Simulation summary

1. CuSeO₄·5H₂O(001) surface (space group P1̄), top layer half a plane of Cu, then O: r2SCAN+rVV10 outward relaxation of surface Cu atoms relative to the slab center -0.65 Å
2. 2H-MoS₂ (space group P6₃/mmc), P_S–V_S: r²SCAN minimum energy found with respect to the nearest pair for charge -1 and defect–defect distance 4.44 Å -0.06 eV, minimum energy found with respect to the nearest pair for charge -1 and defect–defect distance 4.77 Å 0.03 eV